DFT results

When Co2Sc2Zr (space group C2/c, No. 15) is calculated with r2SCAN, the mean spins by Hirshfeld partitioning (Co) is 0.54 μB. We ran HSE06 with spin–orbit coupling on hole-type charge carriers in Cs2I6Pd (space group Fm-3m, No. 225) and found that its highest power factor over relaxation time (300 K) is 16 ×10¹⁰ W/(m K² s), its highest power factor over relaxation time (600 K) is 42 ×10¹⁰ W/(m K² s) and its highest power factor over relaxation time (900 K) is 58 ×10¹⁰ W/(m K² s). We ran r²SCAN with HSE06 band edges on the point defect Cu_i in BeO (space group P4_2/mnm, No. 136) (remark: further charges may be stable) and found that its unpaired electrons (charge +3) is 2. We ran r2SCAN on Ce2H4Se (space group R-3m, No. 166) and found that its hole mass (in the ab plane) is 8.6 m_e and its hole mass (along c) is 20 m_e. When HfS2/BiTeCl bilayer is calculated with r²SCAN+rVV10 with HSE06 band edges, the electron barrier from the lower sheet into the upper is 0.963 eV. When CaNi2Pt3 (space group P6/mmm, No. 191) is calculated with r²SCAN with spin–orbit coupling, the magnetic anisotropy constant is -2.71 MJ/m³ and the magnetic anisotropy energy is -0.83 meV per magnetic atom. When MoRhV14 (space group P4/mmm, No. 123) is calculated with r2SCAN, the bulk over shear modulus is 3.80. When the Mössbauer hyperfine parameters of 197Au in AuMg2Pd5 (space group Pbam, No. 55) is calculated with r2SCAN, the quadrupole splitting (Au) is -1.46 mm/s, the field gradient Vzz (Au) is -13.7 ×10²¹ V/m² and the field gradient's asymmetry (Au) is 0.18. When AlP0.5625Sb0.4375/InP on InP(001) is calculated with HSE06 with spin–orbit coupling (remark: the electron barrier from the first layer into the second and hole barrier from the first layer into the second missed their lab checks), the electron barrier from the first layer into the second is -0.323 eV. We ran r²SCAN with spin–orbit coupling on AuFeRh (space group Cmcm, No. 63) and found that its orbital moments (spins along a, Fe) is 0.042 μB, its orbital moments (spins along a, Rh) is 0.057 μB, its orbital moments (spins along c, Fe) is 0.042 μB and its orbital moments (spins along c, Rh) is 0.053 μB. We ran r²SCAN+rVV10 with HSE06 band edges on HfSe2/BiTeI bilayer (remark: this method failed a lab check: barrier for holes) and found that its hole barrier from the lower sheet into the upper is -0.420 eV. We ran r2SCAN on GdAu2 (space group I4/mmm) and found that its quadrupole coupling size (Au) is 125 MHz and its highest NQR line (Au) is 62.6 MHz. When HfN5Ti5 (space group C2/m, No. 12) is calculated with r2SCAN, the lowest plasmon is 12.50 eV and the width of hyperbolic range is 0.00 eV. When B2CrNb2 (space group P4/mbm, No. 127) is calculated with r²SCAN with spin–orbit coupling, the magnetic anisotropy constant is -0.21 MJ/m³ and the magnetic anisotropy energy is -0.073 meV per magnetic atom. We ran r2SCAN on the Mössbauer hyperfine parameters of 193Ir in Au5IrSc6 (space group Cmmm, No. 65) and found that its quadrupole splitting (Ir) is 0.63 mm/s, its field gradient Vzz (Ir) is 3.74 ×10²¹ V/m² and its field gradient's asymmetry (Ir) is 0.74. We ran r²SCAN+U on TbCu3Fe4O12 (space group Im-3) (at 300 K) and found that its lattice thermal conductivity in 100 nm grains is 3.0 W/(m K) and its heat capacity weighted anharmonic linewidth percent of frequency is 2.6. We ran r2SCAN on La2PdPtSn4 (space group Amm2, No. 38) and found that its field gradient Vzz (Pt) is -1.76 ×10²¹ V/m² and its field gradient's asymmetry (Pt) is 0.62. We ran r²SCAN shifted to the HSE06 gap on CsF6Rh (space group R-3, No. 148) and found that its direct absorption at 589 nm is 14 per μm. When Mo3Ni2O8 (space group P6_3mc, No. 186) is calculated with r²SCAN+D3 (remark: D3 may have made this false), the volume is 10.7 Å³/atom. When FePd6W (space group P4/mmm, No. 123) is calculated with r²SCAN with spin–orbit coupling, the magnetic anisotropy constant is 0.022 MJ/m³ and the magnetic anisotropy energy is 0.016 meV per magnetic atom. When the point defect F_S in O5S2Tb2Ti2 (space group I4/mmm, No. 139) (in the growth environment that most promotes this defect) is calculated with r²SCAN with HSE06 band edges (remark: further charges may be stable), the formation energy with Fermi level in mid gap is -0.33 eV. We ran r2SCAN on Ca3Ir3Si8 (space group F-43m) and found that its field gradient Vzz (Ir) is -5.23 ×10²¹ V/m², its field gradient's asymmetry (Ir) is 0.36, its quadrupole coupling size (Ir) is 103 MHz and its highest NQR line (Ir) is 52.6 MHz. We ran r2SCAN on Ag3AuMg (space group Cmcm, No. 63) and found that its quadrupole coupling size (Au) is 151 MHz and its highest NQR line (Au) is 75.8 MHz. When the point defect Mn_Mg in La2MgTe5Zn (space group Cmc2_1, No. 36) (in the growth environment that most promotes this defect) is calculated with r²SCAN+rVV10 with HSE06 band edges, the formation energy with Fermi level at valence band top (charge 0) is 0.06 eV.